crystal; space group; system; theory; remark; result
GaAl2P2Sb; I-4m2; +1% biaxial strain in the (001) plane; r2SCAN meta-GGA; -; "strain energy 1.670 meV/atom; mean in-plane normal stress in the tension-positive convention 1.174 GPa"
Mg2Pd2Al; Immm; +1% [001] uniaxial strain; EAM (force field); doubtful: it relaxed to a cell whose proportions differ from the given one's by over 8%; "strain energy 0.353 meV/atom; uniaxial stress (+ tensile, − compressive) 0.595 GPa"
KTlS3; Cmc21; +3.38% shear, axes [001] and [010]; r2SCAN meta-GGA; -; "strain energy 0.816 meV/atom; shear stress 0.286 GPa"
BC8 Si; -; +1.5% [001] uniaxial strain; r2SCAN meta-GGA; -; "strain energy 2.371 meV/atom; uniaxial stress (+ tensile, − compressive) 2.767 GPa"
InGaPSb; Pmm2; +2% biaxial strain in the (100) plane; r2SCAN meta-GGA; -; "strain energy 8.025 meV/atom; mean in-plane normal stress in the tension-positive convention 2.410 GPa"
TaP; I41md; +1.6% biaxial strain parallel to (001), zero out-of-plane strain; MACE-MPA-0 (machine-learned potential); -; "strain energy 11.80 meV/atom; mean in-plane normal stress in the tension-positive convention 7.306 GPa"
YSc2InN4; P4/mmm; +1% biaxial strain in the (001) plane; SOGGA; -; "strain energy 2.825 meV/atom; mean in-plane normal stress in the tension-positive convention 3.770 GPa"
GaAl2As3; I-4m2; +1% [001] uniaxial strain; r2SCAN meta-GGA; -; "strain energy 0.588 meV/atom; uniaxial stress (+ tensile, − compressive) 0.855 GPa"